DFT results

ordered W0.5Mo0.5Se1.75Te0.25 (Pm), +1% (001) biaxial strain / PET-OMAD-S+D3(BJ) (machine-learned potential) / E(ε) − E(0): 2.727 meV/atom / average in-plane stress (σ_xx + σ_yy)/2 (tensile > 0): 2.235 GPa
HfMoO5 (Pm), -0.75% (001) biaxial strain / PET-OMat-S+D3(BJ) (machine-learned potential) / E(ε) − E(0): 1.221 meV/atom / average in-plane stress (σ_xx + σ_yy)/2 (tensile > 0): -1.925 GPa
HfZrO4 (Pc), -2% biaxial strain in the (100) plane / GGA-PBEsol / E(ε) − E(0): 10.82 meV/atom / average in-plane stress (σ_xx + σ_yy)/2 (tensile > 0): -7.433 GPa
ordered Ge0.5Sn0.5I2, nanosheet, in-plane ε_xx = ε_yy = -0.75% / GGA-PBE / E(ε) − E(0): 0.575 meV/atom / average in-plane stress (tensile positive): -0.191 N/m
MgGeN2 (magnesium germanium nitride) (P3m1), -2.25% (0001) biaxial strain / MACE-MPA-0+D3(BJ) (machine-learned potential) / E(ε) − E(0): 11.23 meV/atom / average in-plane stress (σ_xx + σ_yy)/2 (tensile > 0): -6.713 GPa
CuAlNBr (I212121), +1.6% biaxial strain in the (001) plane, other dimensions held / GGA-PBEsol / E(ε) − E(0): 5.862 meV/atom / average in-plane stress (σ_xx + σ_yy)/2 (tensile > 0): 3.603 GPa
ordered Si0.5Ge0.5 (P-6m2), uniaxial [11-20] strain of -0.8% / Tersoff (force field) / E(ε) − E(0): 0.605 meV/atom / longitudinal stress in uniaxial tension (+) or compression (−): -1.134 GPa
trigonal tellurium (P3121), uniaxial [1-100] strain of -4.5% / PBEsol+D4 / E(ε) − E(0): 7.656 meV/atom / longitudinal stress in uniaxial tension (+) or compression (−): -1.763 GPa
ordered In0.75Ga0.25P0.25As0.75 (R3m), uniaxial [11-20] strain of +1.5% / PET-OMAD-S+D3(BJ) (machine-learned potential) / E(ε) − E(0): 1.135 meV/atom / longitudinal stress in uniaxial tension (+) or compression (−): 1.001 GPa
Pb3Sn3STe5 (Pmmm), uniaxial [001] strain of -0.75% / GGA-PBE / E(ε) − E(0): 0.284 meV/atom / longitudinal stress in uniaxial tension (+) or compression (−): -0.372 GPa
Sn2GeC (I212121), +1.2% (001) biaxial strain / GGA-PBEsol / E(ε) − E(0): 1.756 meV/atom / average in-plane stress (σ_xx + σ_yy)/2 (tensile > 0): 1.188 GPa
hexagonal YAlO3 (P63/mmc), +3% biaxial strain in the (11-20) plane / GGA-PBE / E(ε) − E(0): 17.60 meV/atom / average in-plane stress (σ_xx + σ_yy)/2 (tensile > 0): 7.948 GPa
Cu2ZnSnSe4 (copper zinc tin selenide) (I-42m), +1.6% (001) biaxial strain / GGA-PBEsol / E(ε) − E(0): 2.284 meV/atom / average in-plane stress (σ_xx + σ_yy)/2 (tensile > 0): 1.057 GPa
ordered Sn0.2Si0.3Ge0.5 (I-4m2), +2.4% biaxial strain parallel to (001), zero out-of-plane strain / MACE-MPA-0 (machine-learned potential) / E(ε) − E(0): 10.56 meV/atom / average in-plane stress (σ_xx + σ_yy)/2 (tensile > 0): 2.677 GPa
MnFe2Pd4Ni5 (Pmm2), +1.2% (100) biaxial strain / MACE-MPA-0 (machine-learned potential) / E(ε) − E(0): 2.583 meV/atom / average in-plane stress (σ_xx + σ_yy)/2 (tensile > 0): 2.597 GPa
ScMg2Se3F (P-6m2), +1.5% (0001) biaxial strain / GGA-PBEsol / E(ε) − E(0): 4.266 meV/atom / average in-plane stress (σ_xx + σ_yy)/2 (tensile > 0): 2.556 GPa